- N_O + H near the interface of amorphous Al2O3 on amorphous InGaZn4O7, depth in a-Al2O3 = 0.3 Å, relative to interface 1: TASK (remark: one site in one model; one charge is only metastable; the glass itself may hold the carrier; includes a wider rearrangement of the stack; an unsure charge correction; the same calculation in HSE06 missed its lab check) thermodynamic transition level ε(+6/+5) relative to the valence band maximum of amorphous InGaZn4O7 -0.22 eV, thermodynamic transition level ε(+6/+3) relative to the valence band maximum of amorphous InGaZn4O7 -0.39 eV, thermodynamic transition level ε(+5/+4) relative to the valence band maximum of amorphous InGaZn4O7 -0.61 eV, thermodynamic transition level ε(+4/+3) relative to the valence band maximum of amorphous InGaZn4O7 -0.35 eV
- indium interstitial near the heterointerface of an amorphous HfO2 film on amorphous InGaZn4O7, 2.7 Å into the amorphous HfO2 from interface 1, bonded to 5 O at charge +3, bonded to 2 Hf + 3 O at charge +1: HISS (remark: one site in one model; a metastable level in HSE06; not converged with the cell's size; the same calculation in HSE06 missed its lab check) thermodynamic transition level ε(+2/+1) relative to the valence band maximum of amorphous InGaZn4O7 3.21 eV